Simulation summary

Task: estimate the r²SCAN result for SrNi2Ga2 in Fddd.
Answer: magnetic moment 0.00 μB/atom